crystal; system; functional; remark; result
clean β-Ga2O3(010) slab; "surface Ga atom (bonded to 3 O, and to O of the adsorbate; 0.1 Å below the adsorbate-free surface's top heavy atom) beside the adsorbed product of the step MoO2Cl2 → MoO2Cl* + Cl*, adsorbed at a surface density of 0.73 × 10¹⁴ per cm²"; r²SCAN ΔSCF on r²SCAN+rVV10 geometries; "its lab check passed, but had no case like this; the surface is metastable, as it has a lower form; the product may have lower forms"; "core-level Ga 2p3/2 binding-energy shift (relative to the substrate's own line) -0.15 eV; initial-state part of the Ga 2p3/2 shift (relative to the substrate's own line) -0.11 eV; final-state (screening) part of the Ga 2p3/2 shift (relative to the substrate's own line) -0.04 eV"
gas-phase protolytic ligand exchange between Zn(C2H5)2 and (CH3)2NNH2 forming Zn(CH3N(CH3)NH)(C2H5) and C2H6; -; ωB97M-V//ωB97X-D3(BJ); this method missed its lab check on activation energies; activation enthalpy at 298 K (from separated reactants, singlet path) 90.3 kJ/mol